Computed values

## SnNa (P4/mmm)
WC results
mean Fermi velocity ⟨v$_{F}$⟩: 9.871 10⁵ m/s

## CsCl-type MoTa
PBEsol+SOC results
remark: doubtful
mean Fermi velocity ⟨v$_{F}$⟩: 8.182 10⁵ m/s